compound  space group  system  method  remark  result
Hf2S3Se  P21/m  neutral S vacancy (site 2 of 3), 24-atom cell  DD-r2SCANH  doubtful: a hybrid seldom loses a moment, so this one has probably kept a false state from its start  theoretical largest energy gap near the Fermi level 1.232 eV; net magnetic moment of the simulation cell (spin only) 0.000 μB; highest spin moment of any atom 0.001 μB
monoclinic SrCuNiF6  C2, no. 5  neutral vacancy on the F sublattice (V_F) (site 3 of 3), 27-atom cell  LC-ωPBE  doubtful  theoretical largest energy gap near the Fermi level 5.047 eV